crystal; symmetry; system; functional; result
intermetallic PtNi2Al; I-4m2; -; rMS-RPBEl; magnetization M 0.23 μB/atom
calcium zinc sulfide (CaZn3S4); Amm2; -; SevenNet-0 (machine-learned potential); ΔEf -1.01 eV per atom
intermetallic YLuZr; P3m1; -; hybrid DFT (HSE06); ΔEf 0.13 eV per atom
hafnium molybdenum tin sulfide (HfMoSn2S8); C2/m; at 0.5 GPa; DFT (r2SCAN); density of states within about 0.4 eV of the Fermi energy 0.434 states/eV per atom